At the PET-OMat-S (machine-learned potential) level, Li2SiWO6 (R3, rhombohedral) shows a polycrystalline shear modulus in the Voigt-Reuss-Hill approximation of 39.86 GPa, a Young's modulus (Voigt–Reuss–Hill average) of 104.4 GPa, an elastic constant C11 of 275.2 GPa, an elastic constant C12 of 117.3 GPa, an elastic constant C13 of 12.45 GPa and an elastic constant C33 of 114.0 GPa.
At the PET-OMat-S (machine-learned potential) level, TiTa2Mo (Fm-3m, cubic) shows a polycrystalline shear modulus in the Voigt-Reuss-Hill approximation of 38.28 GPa, a Young's modulus (Voigt–Reuss–Hill average) of 107.1 GPa, an energy difference ΔE with respect to the Immm phase of 19.76 meV per atom, a Poisson's ratio (Voigt–Reuss–Hill average) of 0.399, a polycrystalline longitudinal sound velocity of 4.309 km/s and a polycrystalline transverse sound velocity of 1.770 km/s.